Relaxed structures from a DFT study of CH2N adsorbed on Al-terminated Ni2Al3(10-11)

They can include metastable forms and reference structures, such as a clean host or a free molecule. Learned potentials proposed many of the starting structures, and made any amorphous part.

A slab (Al60CH2NNi30), relaxed in rev-vdW-DF2 with the first 50 atoms held:
94
Lattice="11.7163 0 0 -5.5533 10.3166 0 0 0 25" pbc="T T F"
Al 5.361 1.13 6
Al 1.908 3.193 6
Al -1.546 5.256 6
Al 6.716 7.32 6
Al 3.262 9.383 6
Al 2.685 0.572 6.107
Al 8.154 1.882 6.054
Al -0.769 2.635 6.107
Al 4.7 3.946 6.054
Al 7.493 4.698 6.107
Al 1.246 6.009 6.054
Al 4.039 6.762 6.107
Al -2.208 8.072 6.054
Al 0.585 8.825 6.107
Al 6.055 10.136 6.054
Ni 9.837 0.777 7.418
Ni 6.383 2.841 7.418
Ni 2.929 4.904 7.418
Ni -0.524 6.967 7.418
Ni -3.978 9.031 7.418
Ni 7.162 0.221 7.528
Ni 3.708 2.284 7.528
Ni 0.254 4.348 7.528
Ni -3.2 6.411 7.528
Ni 5.063 8.474 7.528
Al 2.598 0.427 8.839
Al -0.856 2.49 8.839
Al 7.407 4.553 8.839
Al 3.953 6.617 8.839
Al 0.499 8.68 8.839
Al 5.391 1.179 8.892
Al 8.184 1.932 8.946
Al 1.937 3.243 8.892
Al 4.73 3.995 8.946
Al -1.517 5.306 8.892
Al 1.276 6.059 8.946
Al 6.746 7.369 8.892
Al -2.178 8.122 8.946
Al 3.292 9.433 8.892
Al 6.085 10.185 8.946
Ni 7.074 0.074 10.257
Ni 3.62 2.138 10.257
Ni 0.166 4.201 10.257
Ni -3.287 6.264 10.257
Ni 4.975 8.328 10.257
Ni 0.945 1.582 10.366
Ni 9.207 3.645 10.366
Ni 5.753 5.708 10.366
Ni 2.299 7.771 10.366
Ni -1.155 9.835 10.366
Al 8.11 1.807 11.646
Al 4.647 3.859 11.639
Al 1.195 5.92 11.639
Al -2.253 7.998 11.646
Al 2.616 0.439 11.707
Al -0.854 2.511 11.707
Al 7.417 4.571 11.711
Al 6.8 7.425 11.717
Al 0.509 8.697 11.711
Al 3.315 9.507 11.717
Al 5.996 10.037 11.708
Al 5.414 1.218 11.775
Al 1.958 3.277 11.766
Al -1.494 5.345 11.775
Al 3.989 6.677 11.755
Ni 0.861 1.44 13.178
Ni 9.073 3.479 13.212
Ni 5.612 5.519 13.19
Ni 2.2 7.558 13.19
Ni -1.237 9.638 13.212
Ni 9.944 0.854 13.28
Ni 6.468 2.907 13.28
Ni 2.958 4.951 13.271
Ni -0.506 7.073 13.28
Ni -3.962 9.161 13.28
Al 6.492 7.44 14.332
Al 3.474 9.243 14.331
Al 8.046 1.535 14.419
Al 4.552 3.628 14.412
Al 1.037 5.728 14.412
Al -2.462 7.812 14.419
Al 2.776 0.649 14.456
Al 5.41 1.081 14.482
Al -0.744 2.752 14.456
Al 1.893 3.169 14.493
Al 7.485 4.844 14.468
Al -1.613 5.276 14.481
Al 0.717 8.887 14.468
Al 3.961 6.631 14.59
Al 6.102 10.215 14.765
N 4.883 8.174 15.263
C 5.438 9.103 16.323
H 6.181 8.6 16.963
H 4.642 9.52 16.963

A slab (Al60CH2NNi30), relaxed in rev-vdW-DF2 with the first 50 atoms held:
94
Lattice="11.7163 0 0 -5.5533 10.3166 0 0 0 25" pbc="T T F"
Al 5.361 1.13 6
Al 1.908 3.193 6
Al -1.546 5.256 6
Al 6.716 7.32 6
Al 3.262 9.383 6
Al 2.685 0.572 6.107
Al 8.154 1.882 6.054
Al -0.769 2.635 6.107
Al 4.7 3.946 6.054
Al 7.493 4.698 6.107
Al 1.246 6.009 6.054
Al 4.039 6.762 6.107
Al -2.208 8.072 6.054
Al 0.585 8.825 6.107
Al 6.055 10.136 6.054
Ni 9.837 0.777 7.418
Ni 6.383 2.841 7.418
Ni 2.929 4.904 7.418
Ni -0.524 6.967 7.418
Ni -3.978 9.031 7.418
Ni 7.162 0.221 7.528
Ni 3.708 2.284 7.528
Ni 0.254 4.348 7.528
Ni -3.2 6.411 7.528
Ni 5.063 8.474 7.528
Al 2.598 0.427 8.839
Al -0.856 2.49 8.839
Al 7.407 4.553 8.839
Al 3.953 6.617 8.839
Al 0.499 8.68 8.839
Al 5.391 1.179 8.892
Al 8.184 1.932 8.946
Al 1.937 3.243 8.892
Al 4.73 3.995 8.946
Al -1.517 5.306 8.892
Al 1.276 6.059 8.946
Al 6.746 7.369 8.892
Al -2.178 8.122 8.946
Al 3.292 9.433 8.892
Al 6.085 10.185 8.946
Ni 7.074 0.074 10.257
Ni 3.62 2.138 10.257
Ni 0.166 4.201 10.257
Ni -3.287 6.264 10.257
Ni 4.975 8.328 10.257
Ni 0.945 1.582 10.366
Ni 9.207 3.645 10.366
Ni 5.753 5.708 10.366
Ni 2.299 7.771 10.366
Ni -1.155 9.835 10.366
Al 8.091 1.802 11.646
Al -0.875 2.458 11.641
Al 4.635 3.855 11.639
Al 1.195 5.936 11.606
Al -2.247 7.965 11.649
Al 6.007 10.036 11.635
Al 2.62 0.448 11.707
Al 7.418 4.583 11.718
Al 3.963 6.642 11.704
Al 0.508 8.693 11.717
Al 5.411 1.219 11.752
Al 1.937 3.273 11.822
Al 6.777 7.406 11.752
Al 3.312 9.476 11.77
Al -1.494 5.312 11.872
Ni 5.648 5.533 13.15
Ni 0.848 1.381 13.157
Ni 9.081 3.479 13.217
Ni 3.004 4.981 13.232
Ni 2.186 7.576 13.219
Ni -3.932 9.101 13.239
Ni -1.262 9.678 13.161
Ni 9.887 0.859 13.283
Ni 6.404 2.905 13.251
Ni -0.502 7.049 13.295
Al -0.666 2.787 14.259
Al 1.042 5.638 14.275
Al 7.974 1.609 14.423
Al 6.779 7.25 14.445
Al 5.906 9.846 14.416
Al 2.67 0.574 14.504
Al 5.297 1.132 14.453
Al 4.569 3.76 14.46
Al 7.425 4.664 14.512
Al 4.098 6.806 14.467
Al -2.314 7.943 14.469
Al 0.603 8.888 14.474
Al 3.249 9.354 14.483
Al 1.991 3.121 14.598
Al -1.78 5.368 14.744
N 0.401 4.069 15.23
C -0.59 4.622 16.239
H -1.01 3.824 16.876
H -0.123 5.365 16.908
